First-principles data

- reaction Rh(hfac)(CO)2* → Rh(hfac)(CO)* + CO* on Rh(211) precovered with 5.6 CH3 per nm², 1.78 nm² cell, hfac: hexafluoroacetylacetonate: rev-vdW-DF2 Rh-C separation at the saddle point for the dissociating bond 2.94 angstrom, magnitude of the TS imaginary frequency with the slab atoms held fixed 42 cm^-1, q_ads(TS), net Bader charge -1.00 e, ZPE correction to the forward barrier 0.00 eV
- short-circuited Ni(001)/PbZr0.5Ti0.5O3(001)/Ni(001) capacitor with a tetragonal P4mm film, 16 cation planes thick, ending in (Zr,Ti)O2 below and PbO above, ordered alloy, fcc Ni strained to fit the film, single domain: RPBE on r²SCAN+rVV10 geometries (remark: not checked against measurements; an interface reacted; carriers spilled into the film in r2SCAN+rVV10, so barriers and fields reflect a pinned band edge, not the interface; such voltages were far off in lab checks, mostly with the wrong sign) Vbi at D = 0 (top electron barrier minus bottom) 0.44 V
- amorphous gallium-zinc oxide (5:1 Ga:Zn), Ga atom (with a share of the trapped electrons; neighbours O at 1.97, 1.97, 2.04 and 2.08 Å; nearest metal Ga at 2.44 Å; 2.24 Å from the defect) at interstitial H (charge -1; as a hydroxyl; nearest metals Ga at 2.2 Å, Zn at 2.5 Å, Ga at 2.5 Å, Ga at 2.7 Å and Ga at 3.1 Å): LAK ΔSCF on r²SCAN geometries (remark: not checked against measurements; a learned potential made the glass; metals trap two of the electrons; includes a lasting rearrangement of the glass; without the cell's charged background, about 0.2 eV higher per unit of positive charge) Ga 2p XPS binding energy shift vs. the mean over Ga atoms in the defect-free film -0.52 eV
- NiSi2 [Fm-3m], O(i) diffusion, rate-limiting transition state for 3D diffusion, O with 3 Si and 1 Ni neighbors: r2SCAN lower O vibrational frequency ħω normal to the jump path in a rigid host lattice 44 meV, higher vibrational energy ħω of O perpendicular to the migration path (host atoms fixed) 83 meV
- reaction Al(C2H5)2(EtCp)* → Al(C2H5)(EtCp)* + C2H5* on Al-terminated NiAl(100): harmonic transition-state theory on r²SCAN+rVV10//rev-vdW-DF2 (remark: the same calculation in rev-vdW-DF2 missed its lab check on barriers; an adsorbate's ring lies on the surface, and has nearly left its metal) 200 °C forward rate constant, log10(k/s⁻¹) 7.2, 300 °C forward rate constant, log10(k/s⁻¹) 8.2, 400 °C forward rate constant, log10(k/s⁻¹) 8.9, base-10 logarithm of the per-site reverse rate constant in s⁻¹ at 300 °C and unit coverages 5.0
- diamond-cubic Ge, N(Ge)-V(Ge) complex, at the measured lattice, charge -1, atom: N with 3 Ge at 1.95 to 1.96 Å, part of the defect: PBEsol ΔSCF on r²SCAN geometries (remark: such values missed their lab check; the ground state's spin is unsure; one k-point can split like atoms by about 0.3 eV; less sure, as charge may have moved towards the hole) N 1s core-level shift with respect to N_Ge in the -1 charge state 0.24 eV
- adsorbed Cl2 on Si(111):Cl with every surface Si site bearing one Cl, adsorbed as the whole molecule, 0.87 per square nanometre: rev-vdW-DF2//r²SCAN+rVV10 (remark: not checked against measurements) energy of adsorption, negative when adsorption is favorable -0.15 eV
- gaseous Cr(CO)4(NCMe), name: (acetonitrile)tetracarbonylchromium: ωB97M-V//ωB97X-D3(BJ) (remark: not checked against measurements; the ion may have a lower form) adiabatic electron affinity (AEA) for forming the rearranged anion 1.11 eV
- α-cristobalite SiO2(101) with 4.9 single silanols per nm², band of the O-H stretch of weakly hydrogen-bonded OH bonded to Si (the lower in wavenumber of 2 such; 3 modes per cell) at the reacting site before the step O-SiMe3* + AlCl3 → O-AlCl2* + SiMe3Cl (earlier: SiMe3(NMe2) binds at O-H and loses NMe2 as HNMe2), 1.6 nm² cell: r²SCAN+rVV10 mean bond length ⟨r⟩ of the stretching bonds 0.968 angstrom, longitudinal Cartesian force constant between the bonded atoms 47.0 eV/Å², H-bond contact distance between H and O 2.31 angstrom
- the reactant complex of the gas-phase protolysis NiCl2 + (CH3)3CNH2 → Ni((CH3)3CNH)Cl + HCl, triplet: ωB97M-V//ωB97X-D3(BJ) (remark: not checked against measurements) enthalpy relative to the separated reactants at 298 K -141.7 kJ mol⁻¹
- AlN(10-10) passivated with one OH group on every outermost Al and one H atom on every outermost N, band of the bend of OH bonded to Al (mixed with the Al-O stretch of OH bonded to Al; one mode per cell) at the reacting site after the step O-H* + SiMe3(NMe2) → O-SiMe3* + HNMe2, in-plane cell area of 0.9 nm²: PBEsol (remark: not checked against measurements; the product may have lower forms) IR band intensity per simulation cell (electric field along the surface normal) 13 km/mol
- cleavage of the silicon–chlorine bond by aqueous F⁻ on a halogen-etched silicon surface modeled as a Si(SiH3)3–Cl cluster, etchant 1 mol dm⁻³, 1 additional explicit solvent water, associative mechanism: LC-ωPBE-D3(BJ)/SMD//B3LYP-D4 (remark: this method missed its lab check; the change with temperature is unreliable; rough, as its top isn't a saddle; with so few waters the barrier may be far off) log10 of the per-bond transition state theory rate in s⁻¹ at 80 °C in 1 M etchant 7.6
- pristine α-Al2O3(0001), etch step CHF3(g) → CF2 (near the surface, with no covalent bond to it) + F (on 1 Al) + H (on 1 O) (CHF3 breaking its C-F bond), surface area of 1.37 nm² per cell: r²SCAN+rVV10 (remark: other bonds change too) ΔZPE of activation from the adsorbed state -0.17 eV, ZPE correction to ETS (referenced to separated reactants) -0.14 eV
- intermediate of the gas-phase reaction Mo(N(CH3)2)4 + cyclo[OSiH2OSiH2] → Mo(OSiH2OSiH2N(CH3)2)(N(CH3)2)3, singlet, with both the old and the new bonds; second reactant: a molecular model of a siloxane ring of two Si; surface modeled: silica: ωB97X-D3(BJ) (ωB97X-V for some structures) ΔS(298 K, 1 bar) relative to separated reactants -194.3 J/(mol K)
- gaseous NiH(dmamp)⁺, cation of: (1-dimethylamino-2-methyl-2-propoxo)hydridonickel: ωB97M-V//ωB97X-D3(BJ) multiplicity of the electronic ground state 2
- a-Al2O3 on a-In3GaZn2O8, In atom (bonded to 5 O at 2.07 to 2.44 Å; 5.2 Å from the defect's centre; 0.6 Å into the amorphous Al2O3 from the interface) at an O vacancy with added H (charge +3; 0.9 Å into the amorphous In3GaZn2O8 from the interface) in a stack: PBEsol ΔSCF on HSE06 geometries (remark: atoms' shifts narrowly missed their lab check; one small model of the interface; includes a wider rearrangement of the stack; atoms move off their sites; the passivant doesn't stay bonded at the defect; a final state kept from drawing electrons into an empty level) In 3d BE shift vs. the same atom without the defect 0.91 eV, initial-state part of the defect-induced In 3d BE shift (same atom, with vs. without the defect) 0.94 eV, screening part of the defect-induced In 3d core-level shift (same atom, with vs. without the defect) -0.03 eV
- reaction SiCl2CH3* → CH3* + SiCl2* on Si/Ti-terminated C54-TiSi2(131) (axes a < b < c): optB88-vdW//rev-vdW-DF2 (remark: the same calculation in rev-vdW-DF2 missed its lab check) activation energy from the adsorbed reactant 1.76 eV
- monoclinic (P21/c) Hf0.5Zr0.5O2 with Sc on 12.5% of the cation sites and compensating vacancies on 3.12% of the O sites, clamped to the polar phase's (111) plane at +2% biaxial strain, in its own lowest orientation, one quasi-random Hf14Zr14Sc4O62 cell: PBEsol (remark: not checked against measurements; the polar phase is strongly distorted) total energy relative to the ferroelectric orthorhombic (Pca2_1) film 0.4 meV per formula unit
- reactant complex of the gas-phase abstraction Al(CH3CH(CH3)O)(CH3)2 + O → Al(CH3CH(CH3)O)(CH2)(CH3) + OH, S = 1: ωB97X-D3(BJ) C-H bond length (bond that breaks during the reaction) 1.09 angstrom, C-H MBO (bond broken on reaction) 0.95, separation of the oxygen and hydrogen atoms between which the reaction forms a bond 3.02 angstrom, O-H MBO (bond formed on reaction) 0.00
- MoP(PF3)4* dissociation to Mo(PF3)4* and P* on the Mo/N termination of β-Mo2N(001): r²SCAN+rVV10//rev-vdW-DF2 (remark: this method puts whole depositions too far uphill; a pose with a barely broken bond is lower) ΔEr (each adsorbed species calculated separately) -1.12 eV
- zinc-blende InP [F-43m], Be on In's site next to P on In's site, charge -1, Cs symmetry, local vibrational mode: the 5th highest of 13 found about its light atoms: r2SCAN (remark: further local modes may be missing; the cell may be too small; may lie within the host's longitudinal optical band) kinetic energy fraction of the mode localized on the smaller contributor of the 2 P neighbors at 2.26 Å from the defect Be 0.04, fractional contribution to the mode kinetic energy from one P neighbor 2.90 Å from the defect's P 0.04
- amorphous In-Ga-Zn oxide (In:Ga:Zn = 3:2:1), O atom (bonded to 3 In and 1 Zn; to 4 In and 1 Zn without the defect; 3.11 Å from the defect) at an O vacancy holding two H (charge +2; as one H on metal and a hydroxyl; the missing O was bonded to 2 In, 1 Ga and 1 Zn; nearest metals Zn at 1.8 Å, Ga at 1.9 Å, In at 2.8 Å, In at 2.8 Å and In at 3.2 Å): r2SCAN (remark: not checked against measurements; a learned potential made the glass; without the cell's charged background, about 0.2 eV higher per unit of positive charge; with the core hole its sign may differ) ΔEB(O 1s, initial state) with respect to the pristine-film O average 0.12 eV, initial-state contribution to the O 1s binding energy shift, referenced to the same atom with no defect present -0.06 eV
- O_i near the a-Al2O3/a-SiO2 interface, interface 1, 2.6 Å inside the a-Al2O3, the +1 charge state binding to 1 Al and 1 Si, the -2 state to 1 Al and 1 Si: TASK (remark: one site in one model; the glass itself may hold the carrier; includes a wider rearrangement of the stack; the defect moves or rebonds away from this site; not converged with the cell's size; an unsure charge correction; its depth differs with its charge; the same calculation in HSE06 missed its lab check) Fermi level above the amorphous Al2O3 VBM at which charge states -1 and -2 have equal formation energy 0.11 eV
- uncovered (110) face of tungsten, C atom (bonded to H and 2 C, and to W of the surface; C-C 1.44 to 1.47 Å, C-surface W 2.19 Å; one of 2 alike) of intact adsorbed benzaldehyde, areal coverage of 0.88 per square nanometer: r²SCAN on r²SCAN+rVV10 geometries C Bader charge (ground state) -0.14 e, final-state partial charge on C from Bader analysis, including the charge of the core hole -1.26 e, ΔN_Bader of the adsorbate (core-hole state minus ground state, overestimates charge transfer) 0.86